formula; space group; system; functional; change in total relaxation volume on association of the two defects [Å3]; max. displacement of a matrix atom [Å]; QTAIM atomic charge q(Al) [e]; shortest aluminum-copper distance [Å]; off-centre shift of aluminum relative to its lattice site [Å]; QTAIM atomic charge q(P) [e]
cubic Cu; #225; Al-P complex formed by replacing two Cu atoms with one Al and one P, 4.40 Å pair in a 108-site cell, parent sites 4.37 Å apart, 2 host atoms common to both first shells; r2SCAN; 0.1; 0.04; 1.76; 2.53; 0.02; -0.57